Simulation summary

r2SCAN+D3(BJ) run on trigonal SnPtS4 in P-3m1, iodine replacing sulfur (I_S) (next to 3 Pt), on 1 of 16 sublattice sites (remark: doubtful: the moment doesn't fit the electron count, so bands are partly filled on this k-mesh) finished: total spin moment per cell = 0.813 μB, maximum site-projected spin moment = 0.163 μB